Within optB88-vdW//r²SCAN+rVV10, the reaction O-H* + WF6 → O-WF5* + HF at a full inhibitor layer of bis(dimethylamino)dimethylsilane (bound by SiMe2(NMe2)2 + H* → SiC4H12N* + C2H7N; 1.8 per nm²) on amorphous Al$_2$O$_3$ surface bearing 7.2 OH groups per nm² (1.11 nm² cell) (remark: not checked against measurements; one patch of a glass that a learned potential made; the slab has a lower form; the top may be a constrained point on the way into the layer) is found to have a transition-state energy (relative to the separated reactants) of 0.07 eV and a shift of the transition-state energy by the inhibitor (inhibited less uninhibited surface, each at its best site) of 0.70 eV.

Within one-shot HSE06 on r²SCAN+rVV10 orbitals and geometries, a freestanding (011)-oriented Hf$_{0.5}$Zr$_{0.5}$O$_2$ thin film 12 cation layers thick, cut from the ferroelectric orthorhombic Pca2_1 phase (polar axis c, Hf and Zr in alternate planes, with 1 × (OH⁻ added on the positive face and H⁺ added on the negative face) per 37 Å² cell) (remark: not checked against measurements) is found to have a surface energy (mean of both faces, relative to the crystal and free H2O at 0 K) of 1.1 J/m2, an energy relative to the bulk monoclinic (P21/c) phase and free H2O at 0 K of 277.8 meV per cation and an energy of the crystal that it was cut from relative to the bulk monoclinic (P21/c) phase of 66.1 meV per cation.

the H-transfer step from adsorbed CH2CHC(O)CHCC to the Rh(211) surface, CH2CHC(O)CHCC* → CHCHC(O)CHCC* + H* was studied in harmonic transition-state theory on r²SCAN+rVV10//rev-vdW-DF2 (remark: the same calculation in rev-vdW-DF2 missed its lab check on barriers; the slab's lower magnetic state isn't used), where its log10 of the forward rate constant in s⁻¹ (200 °C) equals 8.7, its log10 of the forward rate constant in s⁻¹ (300 °C) equals 9.5, its log10 of the forward rate constant in s⁻¹ (400 °C) equals 10.0 and its log10 of the backward rate constant in s⁻¹ (300 °C, per site at unit coverages) equals 8.9.

The reaction Ni(CO)4 → Ni(CO)3* + CO* (dissociative adsorption) on bare Ru(0001) facet (1.01 nm² cell) was studied in r²SCAN+rVV10 (remark: not checked against measurements; other bonds change too), where its reaction energy (from the separated reactants to the product) equals -4.24 eV.

Ge$_\text{Si}$-V$_\text{O}$ in α-quartz silica in P3$_2$21 (charge +1, spin 1/2, about C1 symmetry, nucleus: Si with 4 O at 1.58 to 1.81 Å, part of the defect, 4.37 Å from the atom with the most spin) was studied in r²SCAN on HSE06 geometries (remark: this charge is never the stable one; the isotropic part lacks core polarization), where its isotropic ²⁹Si hyperfine coupling a equals 0.11 MHz and its axial ²⁹Si hyperfine coupling b (A∥ = a + 2b) equals -0.26 MHz.

the gas-phase reaction BHI2 → BI + HI was studied in rev-vdW-DF2//PBE0-D3(BJ) (remark: the same calculation in ωB97M-V missed its lab check on main-group barriers; the saddle lies below the separated products), where its activation enthalpy at 298 K (one step) equals 328.1 kJ/mol.

Within rev-vdW-DF2, the band of the wag of SbH2 bonded to Si (one mode per cell) at the reacting site after the step SbH3(g) → SbH2* + H* (at the two atoms of one dimer (bare Si and bare Si)) on bare Si(001)-2×1 (2.4 nm² cell) (remark: not checked against measurements; the product may have lower forms) is found to have an infrared intensity (per cell, field normal to the surface) of 8.2 km/mol.

A Ga$_\text{Al}$ center in zinc blende aluminum arsenide (neutral, 1e20 defects/cm³) was studied in HSE06 (partly with r²SCAN force constants) + T-matrix and Boltzmann transport (remark: the same calculation in r2SCAN missed its lab check), where its lattice thermal conductivity at 300 K (free paths limited by boundaries to 20 nm) equals 8.51 W/(m K), its lattice thermal conductivity at 300 K (free paths limited by boundaries to 100 nm) equals 20.6 W/(m K) and its lattice thermal conductivity at 300 K (free paths limited by boundaries to 1000 nm) equals 41.4 W/(m K).

an O vacancy with added H near the interface of amorphous HfO2 on amorphous SiO2 (1.2 Å into the amorphous HfO2 from interface 1) was studied in HISS (remark: one site in one model; a metastable level in HSE06; the passivant doesn't stay bonded at the defect; the same calculation in HSE06 missed its lab check), where its transition level above valence band of amorphous HfO2 (+2/+1) equals 2.06 eV.

A Ga atom (bonded to 4 O; 2.92 Å from the defect) at an O vacancy holding one H (charge +1; as H on metal; the missing O was bonded to 1 In, 2 Ga and 1 Zn; nearest metals Ga at 1.8 Å, Zn at 1.9 Å, In at 2.6 Å, Ga at 2.9 Å and Ga at 3.3 Å) in amorphous phase of In-Ga-Zn-O with 1:3:6 cation stoichiometry was studied in HSE06 on r²SCAN geometries (remark: such values missed their lab check; a learned potential made the glass; includes a lasting rearrangement of the glass), where its quadrupole coupling C_Q of ⁷¹Ga equals 20.9 MHz.

Within ωB97M-V//ωB97X-D3(BJ), the gas-phase reaction SiCl(CH3)3 + SiH3NHSiH3 → Si(CH3)3(N(SiH3)2) + HCl (second reactant: a molecular model of an imide bridge; surface modeled: silicon nitride) (remark: not checked against measurements) is found to have an activation enthalpy at 298 K (from separated reactants, singlet path) of 117.9 kJ/mol.

Within PBEsol ΔSCF on r²SCAN+rVV10 geometries, a surface Ta atom (bonded to 5 N, and to F of the adsorbate; 0.6 Å below the adsorbate-free surface's top heavy atom; one of 4 alike) beside intact adsorbed MoF6 on TaN(100) (cubic, clean, distorted) (coverage 0.65 per nm²) (remark: its lab check passed, but had no case like this; the thin slab distorts; the surface is metastable, as it has a lower form; the slab is probably too thin, so it may be 0.4 eV off; at best metastable, as a reacted form is lower) is found to have a core-level Ta 4f7/2 binding-energy shift (relative to the substrate's own line) of 0.04 eV.